{"formula": "180° wall with an (010) wall plane in the polar o-phase (Pca2_1) of HfO₂", "case": "with the tetragonal pattern kept and the polar layers in register", "xc": "r²SCAN+rVV10", "d_mean(Hf) inside a domain [Å]": 2.143, "avg. Hf bond length, DW region [Å]": 2.160, "Hf mean bond length (moving domain wall, transition state) [Å]": 2.148}